Simulation summary

a V_O–2F complex near the HfSiO4/Si(001) interface (interface 1 (upper Si(001) against HfSiO4) + 0.4 Å into a-HfSiO4) was studied in HISS (remark: one site in one model; not checked against measurements), where its binding energy (positive if bound) relative to 2 free F atoms (charge 0 before and after) equals 10.42 eV, its binding energy (positive if bound) relative to 2 free F atoms (Fermi level at mid-gap of Si) equals 10.42 eV and its binding energy (positive if bound) relative to 2 free F atoms (Fermi level at the CBM of Si) equals 10.42 eV. Within RPBE ΔSCF on r2SCAN+rVV10 geometries, a Cl atom (bonded to Ti of the surface; one of 3 alike) of reacted InCl3 (split into In (on Si) and 3 × Cl (on Ti)) on bare (001) surface of C54-TiSi2 (adsorbed at a surface density of 0.64 × 10¹⁴ per cm²) (remark: not checked against measurements; the thin slab distorts; the surface is metastable, as it has a lower form; other products may be lower) is found to have a core-level Cl 2p3/2 binding-energy shift (relative to Cl bonded to In in gaseous InCl3, after adding the adsorbate-free surface's work function) of -3.82 eV. The (F_O + Hf_Si) complex in alpha-quartz SiO2 (charge 0, spin 1/2, about C1 symmetry, nucleus: O with 2 Si at 1.62 Å, 1.62 Å from the atom with the most spin, the higher in isotropic coupling's size of 2 such) was studied in r2SCAN on HSE06 geometries (remark: this charge is never the stable one), where its quadrupole coupling eQVzz/h of ¹⁷O equals -4.56 MHz and its net spin on the atom (in its Voronoi cell) equals 0.107 electrons. A suspended (111)-oriented film, 1.19 nm in thickness, of cubic Ag (Fm-3m) (5 layers of atoms, upper face decorated with ordered oxygen adatoms at an areal density of 6.9 nm⁻²) was studied in r2SCAN (remark: not checked against measurements; magnetic here, unlike the bulk, perhaps spuriously), where its adsorption energy per O atom (against ½ O2, negative if bound, without zero-point energy) equals -0.09 eV. Hg on C's site in C (Fd-3m) (charge -1, spin 1/2, about C3v symmetry, nucleus: C with 4 C at 1.52 to 1.55 Å, 5.39 Å from the atom with the most spin, mean of 3 alike) was studied in HSE06, where its isotropic ¹³C hyperfine coupling a equals 12.9 MHz, its axial ¹³C hyperfine coupling b (A∥ = a + 2b) equals 1.49 MHz, its net spin on the atom (in its Voronoi cell) equals 0.011 electrons, its net s spin on the atom (in its PAW sphere) equals 0.002 electrons and its net p spin on the atom (in its PAW sphere) equals 0.007 electrons. A C atom (in a molecule with no bond to the surface; bonded to 3 H and C; one of 3 alike) of intact adsorbed dicobalt hexacarbonyl tert-butylacetylene on β-Si3N4(0001) (6.0 NH2/nm², 6.0 NH/nm²) (adsorbed at a surface density of 0.67 × 10¹⁴ per cm²) was studied in HSE06 ΔSCF on r2SCAN+rVV10 geometries (remark: not checked against measurements), where its core-level C 1s binding-energy shift (relative to C bonded to 3 H and C in gaseous CCTBA) equals -0.91 eV. Within B3LYP-D4/C-PCM, Int-2 in the breaking of the silicon–nitrogen bond of Si(NH2)3–NH2 (cluster model for silicon nitride) by aqueous F⁻ (4 further explicit waters, etchant at 1 mol/L, associative path; at this point: adduct) is found to have a Si-N distance (bond to the leaving group) of 1.762 Å, a Si-F distance (new bond) of 1.730 Å and an angle between the new bond and the bond to the leaving group of 92 degrees. Within RPBE//r2SCAN+rVV10, the reaction HF(g) → HF(surface, split or whole) on monoclinic HfO2(001) surface, aminated to give 3.8 bridging NH2 and 3.8 bridging OH per nm², onto which 5.7 HF per nm² have been adsorbed (1.05 nm² supercell) (remark: not checked against measurements; a rebuilt layer, which a real surface needn't reach; the starting surface has a lower form) is found to have a mean reaction energy (from zero up to this coverage) of -1.40 eV and a mean reaction energy (from 3.8 per nm² up to this coverage) of -0.73 eV. Interstitial Si in Al7BN8 (Cm) (an ordered alloy) was studied in G₀W₀@r2SCAN + r2SCAN relaxation energies (remark: a lower state may be missing; the guest may have taken a host atom's site; an unsure finite-size correction; the host's gap may be too narrow; not converged with the cell's size; not checked against measurements), where its transition level above valence band (+4/+2) equals 2.19 eV. Within r2SCAN, the (Fe_Ga + S_O) complex in beta-Ga2O3 (global-minimum configuration found for each charge state) (remark: the supercell may bias an open shell's anisotropy; not checked against measurements) is found to have a lowest principal value of the elastic dipole (positive if it expands the crystal) (charge +2, Fermi level at the valence band top) of 4.5 eV, a middle principal value of the elastic dipole (positive if it expands the crystal) (charge +2, Fermi level at the valence band top) of 17.6 eV and a highest principal value of the elastic dipole (positive if it expands the crystal) (charge +2, Fermi level at the valence band top) of 20.7 eV. Within r2SCAN molecular dynamics, the recoil ejection of AlCl2 from the surface of initially bare Al(110), then modified (added Cl: 8.9 per nm²) (kick along the outward normal to the group AlCl2 as a whole, which has 2 Al-Cl bonds to the surface and whose Al lies 1.66 Å below the highest atom, 0.90 nm² cell at 0 K, one trajectory after a recoil of 3.123 eV, the departing fragment being the kicked atoms with any ligands that hung on them, less any that have broken away) (remark: may be off, as the trajectory didn't conserve energy well) is found to have a rise of the departing fragment (at 251.86 fs) of 3.51 Å, a rise of the departing fragment (at 318.06 fs) of 4.01 Å and a rise of the departing fragment (at 582.97 fs) of 4.51 Å. aluminum on the silicon site near the interface of SiO2 on polar-face Al0.25Ga0.75N (3.8 Å into the amorphous SiO2 from interface 2, the N face, (000-1), of Al0.25Ga0.75N against SiO2, at a site bonded to 4 O, Fermi level at the VBM of Al0.25Ga0.75N, against fcc Al and Si) was studied in HSE06 (remark: one site in one model; a hybrid's energy for a metal is a doubtful reference; not checked against measurements), where its formation energy (charge 0) equals 2.60 eV and its formation energy (charge -1) equals 3.03 eV. polar orthorhombic (Pca21) HfO2 with N on 3.12% of the anion sites and compensating vacancies on 1.56% of the O sites ((111) film strained 0% biaxially, Hf32O61N2 model cell, O migrating across the cation planes during uniform switching via Pbcm) was studied in PBEsol (remark: not checked against measurements), where its switching barrier equals 181.8 meV per formula unit, its energy of the reversed state relative to the start, with the dopants left in place equals 20.0 meV per formula unit and its spontaneous polarization (half the charge switched along c) equals 67.2 μC/cm². Within r2SCAN+rVV10//rev-vdW-DF2, the reaction Rh(hfac)(CO)2(g) + 9/4 N2H4(g) → Rh(s) + CO2(g) + 4 HCN(g) + 2 CO(g) + 1/4 N2(g) + 6 HF(g) (hfac: hexafluoroacetylacetonate) (remark: this method missed its lab check, putting depositions too far uphill) is found to have an electronic reaction energy of 3.28 eV, a reaction free energy with each gas at 1 bar (200 °C) of -4.82 eV, a reaction free energy with each gas at 1 bar (300 °C) of -6.33 eV and a reaction free energy with each gas at 1 bar (400 °C) of -7.84 eV. C on Hf's site near the interface of monoclinic HfO2(001) on amorphous SiO2 (0.4 Å into the monoclinic HfO2 from interface 2, at a site bonded to 7 O, Fermi level at the VBM of monoclinic HfO2, against graphite and hcp Hf) was studied in r2SCAN (remark: one site in one model; includes a wider rearrangement of the stack; its depth differs with its charge; not checked against measurements), where its formation energy (charge -2) equals 15.41 eV. wurtzite GaN with Mg on 12.5% of the cation sites and Sn on 12.5% of the cation sites (stress-free, one quasi-random Ga36Mg6Sn6N48 cell, single domain) was studied in r2SCAN+rVV10, where its clamped-ion piezoelectric constant e33 equals -0.73 C/m², its internal-strain part of the piezoelectric constant e33 equals 1.78 C/m² and its clamped-ion elastic constant C33 equals 418 GPa. The point defect N_O in baddeleyite (ZrO2) (oxygen site having 3 zirconium neighbours, mean distance 2.09 Å, excess of spin-up over spin-down worth 1 μB at charge +4 and 0 μB at charge +3, charge +3 relaxed to a metastable form) was studied in HSE06 (remark: it has rearranged away from the named sites; one charge is never the lowest (negative U)), where its mass-weighted displacement ΔQ between the charge states (+4/+3) equals 2.81 amu^½ Å and its largest displacement of an atom between the charge states (+4/+3) equals 0.33 Å. Within r2SCAN, an O atom (neighbours Ga at 1.90 Å (which has 4 O), Zn at 2.02 Å (4 O), In at 2.10 Å (5 O), Zn at 2.41 Å (5 O); 2.47 Å from the defect) at an O vacancy (charge 0; the missing O was bonded to 1 In, 1 Ga and 2 Zn; nearest metals Zn at 1.6 Å, Zn at 1.7 Å, In at 2.2 Å, Ga at 2.4 Å and Zn at 2.8 Å) in In-Ga-Zn oxide (amorphous, 1:3:6 metal atomic ratio) (remark: not checked against measurements; a learned potential made the glass; with the core hole its sign may differ) is found to have an initial-state O 1s binding-energy shift (relative to its element's mean in the defect-free film) of 0.11 eV and an initial-state O 1s binding-energy shift (relative to the same atom without the defect) of 0.45 eV. Within r2SCAN, the recoil ejection of HF from the surface of bare p(2×2) buckled-dimer (100) surface of germanium modified by adding 6.3 HF per square nanometer (0 K, 1.28 nm² cell, kick of HF as one unit along the outward surface normal, not covalently bound, F outermost) is found to have a F-H bond length within the group (before the kick) of 0.98 Å, a H-F distance at its nearest contact with the surface (before the kick) of 1.46 Å, a total Bader charge of the group (before the kick) of 0.00 e and a Bader charge of the kicked F (before the kick) of -0.79 e. TS1 (ZrF3-OZr(OH)3 + H3PO4, Zr–O cleavage, ZrO2 cluster model, aq.) (3 further explicit waters, etchant at 1 mol/L, a path on which the metal first binds the new group; at this point: Zr-O forms) was studied in ωB97M-V/SMD//B3LYP-D4, where its Zr-O Wiberg bond order (forming bond) equals 0.06. An O atom (bonded to 2 Ga and 2 Zn; to 2 Ga and 1 Zn without the defect; 2.84 Å from the defect) at interstitial H (charge -1; as a hydroxyl; nearest metals Zn at 2.5 Å, Ga at 2.6 Å, Ga at 2.6 Å, Zn at 2.7 Å and Zn at 2.9 Å) in amorphous oxide of Ga and Zn in the atomic ratio 1:1 was studied in HSE06 on r2SCAN geometries (remark: such values missed their lab check; a learned potential made the glass; metals trap two of the electrons), where its quadrupole coupling C_Q of ¹⁷O equals 2.24 MHz. Within HSE06 ΔSCF on r2SCAN geometries, F on C's site next to Ge on Si's site in 4H-SiC (P63mc) (4H polytype, charge +3, on the C site with 4 Si at 1.88 to 1.90 Å and the Si site with 4 C at 1.89 to 1.90 Å, atom: F with 3 Si at 1.86 to 2.29 Å and 1 Ge at 2.36 Å, part of the defect) (remark: such values missed their lab check, which had only other elements) is found to have a core-level F 1s binding-energy shift (relative to F on C's site at charge +1) of 0.89 eV. Within r2SCAN, cubic BN (F-43m) containing 5.3×10²¹ cm⁻³ substitutional Zn on B sites (6.25% site fraction) (non-SOC calculation, ordered array of neutral impurities, host at its undoped r2SCAN lattice constants) (remark: not checked against measurements; its carriers are neither clearly free nor bound; the valence band edge is ill-defined) is found to have a computed mean energy of the impurity band in the gap (above the valence band edge) of 0.14 eV, a computed bottom of the impurity band in the gap (above the valence band edge) of -0.21 eV, a computed top of the impurity band in the gap (above the valence band edge) of 0.51 eV, a filling of the impurity band in the gap of 60 %, a share on Zn of the impurity band in the gap of 18 % and a share on Zn's neighbors of the impurity band in the gap of 41 %. Within r2SCAN, interstitial H in amorphous In-Ti oxide (In:Ti = 5:1) (charge +1, as a hydroxyl whose O is bonded to In at 2.14 Å, In at 2.20 Å, In at 2.29 Å, with the next O 1.53 Å from H) (remark: a learned potential made the glass; this method's wavenumbers just missed their lab check) is found to have a harmonic O-H stretch wavenumber of 2858 cm-1, a O-H bond length of 1.005 Å and a Bader charge of H of 0.64 e.